DFT results

crystal, symmetry, theory, remark, energy relative to the composition-weighted average of Y4CSb2 and Y4CBi2 in their I4/mmm forms [meV per atom]
Y4CBiSb, Cmcm, r2SCAN+SOC, doubtful: it includes the strain energy of another functional's geometry, 2.089
Y8C2BiSb3, Amm2, r2SCAN+SOC, doubtful: it includes the strain energy of another functional's geometry, 0.932